DFT results

Crystal  System  Functional  Remark  Bonded I–Si distance [Å]  Vertical position with respect to the top non-H surface atom prior to adsorption [Å]
p(2×1)-O/Mo(110) (0.5 ML, threefold hollow)  I atom (bonded to Si) of intact adsorbed SiH2I2, areal coverage of 0.89 per square nanometer  r2SCAN+rVV10  at best metastable, as a reacted form is lower  2.44  2.2